{"compound": "Cs3In3As2", "space_group": "No. 166", "method": "DFT-r2SCAN", "D_calc [g/cc]": 5.255, "⟨dNN⟩ [Å]": 3.238, "unit-cell parameter a [Å]": 6.138, "length of lattice vector c [Å]": 25.95, "mean As-site bond distance (CN = 3) [Å]": 2.966}
{"compound": "Zr2Ti2MoC4", "space_group": "Cm", "system": "-4.5% biaxial strain in the (001) plane", "method": "DFT-PBEsol", "atomic volume [Å³ per atom]": 11.4}